Calculated properties

According to HSE06 on r2SCAN geometries, an O atom (bonded to 2 In, 1 Ga and 1 Zn; 2.45 Å from the defect) at an O vacancy holding one H (charge -1; as H on metal; the missing O was bonded to 1 In and 2 Ga; nearest metals Ga at 1.7 Å, Ga at 1.8 Å, In at 2.5 Å, Ga at 3.4 Å and Zn at 3.4 Å) in amorphous InGaZnO4 (cooled at 270 K/ps) (remark: such values missed their lab check; a learned potential made the glass; metals trap two of the electrons, and in HSE06 such forms are almost never as stable as charge +1; includes a lasting rearrangement of the glass) has a NQCC C_Q for ¹⁷O of 2.54 MHz.